Q: What does transition-state theory on r2SCAN+rVV10 give for the reaction MoOCl4 → MoCl4* + O* (in which further bonds part too) on F-terminated TiN(111) (a full F monolayer on the sites of the next N layer) (cell footprint 0.93 nm², gas pressure set to 10 Pa) (remark: this method missed its lab check on sticking probabilities; a structure isn't fully relaxed; its electronic state is in doubt; other bonds change too; the path was followed in a higher electronic state; the saddle may be that of another motion)?
A: The log10 of the reverse rate constant in s⁻¹ (250 °C) is -4.8 and the log10 of the reaction probability per collision (250 °C) is 0.0.

Task: estimate the transition-state theory on r2SCAN+rVV10 result for the reaction Ru(EtCp)2 → C14H17Ru* + H* (by C-H scission; Ru(EtCp)2 = bis(ethylcyclopentadienyl)ruthenium) on Ru(10-10) (clean surface) (cell footprint 0.92 nm², gas pressure set to 10 Pa) (remark: this method missed its lab check on sticking probabilities; crowded by its periodic images; its electronic state is in doubt; r2SCAN+rVV10's magnetism here may be an artefact).
Answer: log10 of the reverse rate constant in s⁻¹ (250 °C) 6.4 and log10 of the reaction probability per collision (250 °C) 0.0

Q: What does transition-state theory on r2SCAN+rVV10 give for the reaction Hf(NMe2)4 → C8H23HfN4* + H* (by C-H scission; Hf(NMe2)4 = tetrakis(dimethylamido)hafnium) at a full inhibitor layer of FC6H4NH2 (bound by FC6H4NH2 → C6H5NF* + ½ H2; 2.7 per nm²) on bare W(110) (1.48 nm² cell, gas at 10 Pa) (remark: not checked against measurements; a product has no bond to the surface, and might desorb; other bonds change too; with estimated vibrations)?
A: The log10 of the reverse rate constant in s⁻¹ (250 °C) is -1.0.

Task: estimate the transition-state theory on r2SCAN+rVV10 result for the reaction Ru(tmm)(CO)3 → C7H5O3Ru* + H* (by C-H scission; Ru(tmm)(CO)3 = tricarbonyl(trimethylenemethane)ruthenium) on Cu(100) (clean surface) (cell footprint 1.01 nm², gas pressure set to 10 Pa) (remark: this method missed its lab check on sticking probabilities).
Answer: log10 of the reverse rate constant in s⁻¹ (250 °C) 7.2 and log10 of the reaction probability per collision (250 °C) -0.1

Task: estimate the transition-state theory on ωB97M-V//r2SCAN+rVV10 result for the reaction O-H* + Hf(OiPr)4 → O-Hf(OiPr)3* + iPrOH (Hf(OiPr)4 = tetraisopropoxohafnium) at a full inhibitor layer of bis(dimethylamino)dimethylsilane (bound by SiMe2(NMe2)2 + H* → SiC4H12N* + C2H7N; 1.7 per nm²), less one molecule per cell, on amorphous HfO2 with 6.7×10¹⁴ OH/cm² (cell footprint 1.19 nm², gas pressure set to 10 Pa) (remark: not checked against measurements; one patch of a glass that a learned potential made; with estimated vibrations).
Answer: log10 of the reverse rate constant in s⁻¹ (250 °C) 6.4, Arrhenius activation energy of desorption of the gaseous product (250 °C) 0.79 eV, log10 of the rate constant of desorption of the gaseous product in s⁻¹ (250 °C) 9.8 and log10 of the reaction probability per collision (250 °C) 0.0